First-principles data

When cubic Pu4As3P in Pm-3m is calculated with r2SCAN meta-GGA, the density of electronic states g(E) within roughly 0.2 eV on either side of the Fermi level is 1.420 states/eV per atom, the spin polarization ratio near the Fermi energy is 97.65 % and the largest on-site spin moment is 5.028 μB.
When tetragonal HfPd8 in I4/mmm is calculated with PBEsol+DMFT, the maximum long-time d-shell magnetic moment in the paramagnetic phase is 0.043 μB, the largest unscreened (instantaneous) d-shell local moment is 0.703 μB and the mass enhancement m*/m is 1.081.